Compound & Case & Functional & Remark & Result \\
\hline
wurtzite-structure AlN containing 25 at.% strontium and 25 at.% hafnium relative to total cations & zero stress, one Al$_{24}$Sr$_{12}$Hf$_{12}$N$_{48}$ special quasirandom structure (SQS) & DFT (r2SCAN) & - & static dielectric tensor component ε$_{11}$ = ε$_{22}$ at constant strain (3 ∥ c) 12.01; c-axis static dielectric constant, strain-clamped 14.92 \\
wurtzite AlN with In on 33.3% of the cation sites & (0001) film at +1% biaxial strain, one quasi-random Al32In16N48 cell & DFT (r2SCAN) & not checked against measurements & longitudinal bulk acoustic wave velocity along the c axis, open circuit 8.28 km s⁻¹ \\
gas-phase dissociation AuCl(PMe3) → AuCl + PMe3 & - & B2GP-PLYP-D3(BJ)//ωB97X-D3(BJ) & not checked against measurements & BDE(0 K) 3.30 eV \\
a-InGaZnO (In:Ga:Zn = 5:1:6) & Zn atom (bonded to 4 O; 2.42 Å from the defect) at interstitial H (charge -1; as H on metal; nearest metals In at 1.9 Å, Zn at 1.9 Å, Zn at 2.4 Å, In at 2.5 Å and Ga at 3.2 Å) & DFT (r2SCAN) & not checked against measurements; a learned potential made the glass; usually not the lowest form at this charge; without the cell's charged background, about 0.2 eV higher per unit of positive charge; with the core hole its sign may differ & Zn 1s binding energy shift in the initial-state approximation, relative to the Zn mean in the pristine film 0.01 eV; initial-state ΔBE(Zn 1s) vs. the same atom without the defect 0.01 eV \\